Simulation summary

| compound | space group | system | functional | remark | result |
|---|---|---|---|---|---|
| Ni2Al3 | P-3m1 | H trapped at a vacancy of Ni, H next to 2 Al | PBEsol on rescaled r2SCAN geometries | not checked against measurements | Eb of interstitial H to the vacancy (no ZPE, Eb > 0 for attraction) 0.22 eV; H–vacancy binding energy (relative to interstitial H, positive for attraction, with r2SCAN ZPE correction) 0.26 eV |
| amorphous In-Ga-Zn oxide (In:Ga:Zn = 5:1:6) | - | H atom (neighbours Ga at 1.63 Å (which has 3 O), Zn at 1.72 Å (3 O); nearest O at 2.67 and 2.69 Å) at an O vacancy holding one H (charge +1; as H on metal; the missing O was bonded to 1 In, 1 Ga and 1 Zn; nearest metals Zn at 1.8 Å, Ga at 2.0 Å, In at 2.7 Å, Zn at 3.3 Å and Zn at 3.4 Å) | HSE06 on r2SCAN geometries | such values missed their lab check, which had only other elements; a learned potential made the glass | C_Q(²H) 0.082 MHz; asymmetry ηQ of the quadrupole coupling tensor 0.23 |
| gaseous ZrCl4(NHMe2) | - | name: tetrachloro(dimethylamine)zirconium | binary-encounter-Bethe (BEB) theory on Hartree-Fock orbitals with an ωB97M-V threshold | not checked against measurements; Hartree-Fock's electronic state may differ from DFT's | total ionisation cross section σ_ion for 12 eV electrons 0.279 Å²; total ionisation cross section σ_ion for 15 eV electrons 2.40 Å²; total ionisation cross section σ_ion for 20 eV electrons 7.89 Å²; total ionisation cross section σ_ion for 30 eV electrons 15.5 Å²; total ionisation cross section σ_ion for 50 eV electrons 21.8 Å²; total ionisation cross section σ_ion for 70 eV electrons 23.2 Å² |
| CuAu-ordered GaAlAs2 | P-4m2, no. 115 | germanium substitutional on gallium (Ge_Ga), chemically ordered alloy | hybrid DFT (HSE06) | a further charge may be stable; this method missed its lab check | highest thermodynamically stable charge state 1 e; lowest thermodynamically stable charge state 0.00 e |
| reaction SnFBr3(g) + e⁻ → SnFBr2⁺(g) + Br(g) + 2e⁻ | - | - | B2GP-PLYP-D3(BJ)//ωB97X-D3(BJ) | not checked against measurements | thermodynamic threshold (T = 0 K) 11.64 eV |
| complex formation in water (SO4²⁻ + [Cr(H2O)6]³⁺ ⇌ [Cr(SO4)(H2O)5]⁺ + H2O) | - | ligand, in any protonation state: sulfate | PBE0-D3(BJ)/SMD//B3LYP-D4 with 12 explicit outer waters | the same calculation in ωB97M-V/SMD missed its lab check; the method's mean absolute error on like measurements is 2.2 log units; a structure keeps a stray imaginary mode | log10 of the stability constant at 25 °C 7.8 |
| a-In–Ga–Zn–O with cation ratio In:Ga:Zn = 1:3:6 | - | O atom (bonded to 1 Ga and 2 Zn at 1.79 to 2.04 Å), sample 3, generated by quenching, no defect introduced | DFT (r2SCAN) | such values missed their lab check; a learned potential made the glass | ¹⁷O quadrupole coupling C_Q (eQV_zz/h) 4.56 MHz; asymmetry ηQ of the quadrupole coupling tensor 0.89 |
| a-In–Ga–Zn–O with cation ratio In:Ga:Zn = 2:1:2 | - | Zn atom (neighbours O at 1.93, 2.01 and 2.03 Å; H at 1.67 Å; nearest metal Zn at 2.74 Å; 1.67 Å from the defect) at an O vacancy holding one H (charge +1; as H on metal; the missing O was bonded to 1 In, 1 Ga and 2 Zn; nearest metals Zn at 2.0 Å, Zn at 2.0 Å, Ga at 2.2 Å, In at 2.9 Å and Zn at 3.1 Å) | HSE06 on r2SCAN geometries | such values missed their lab check; a learned potential made the glass; includes a lasting rearrangement of the glass | nuclear quadrupole coupling constant C_Q of ⁶⁷Zn 23.5 MHz; asymmetry ηQ of the quadrupole coupling tensor 0.33 |